Computed values

formula & symmetry & method & remark & net spin moment [μ_B/atom] \\
\hline
Ag2HgGeTe3S & P1 & r2SCANh & - & 0.00 \\
Be1 Cu4 Hf1 & R3m & r²SCAN & - & 0.00 \\
Co1 F6 Mg1 & R-3 & HSE & - & 0.00 \\
Ca3Ga2Hf2SiO12 & I41/acd & HSE & - & 0.00 \\
Ba9 Ca3 Fe8 La4 O30 & P1 & r2SCAN+U & the magnetic order is undecided & 0.37 \\
α-Mg2V2O7 & P21/c & r²SCAN & - & 0.00 \\
Li4 Se4 Sn1 & Pnma & r2SCAN+rVV10 & - & 0.00 \\
Ag1 Sb3 Zr5 & P63/mcm & r²SCAN & - & 0.00 \\
In6TeO12 & R-3 & HSE & - & 0.00 \\
N2 Zn1 Zr1 & Pna21 & r²SCAN & - & 0.00 \\
O4 Sn1 Zr1 & Cmmm & GGA-PBEsol & - & 0.00 \\
Zr3GeN & Cmcm & r²SCAN & - & 0.00 \\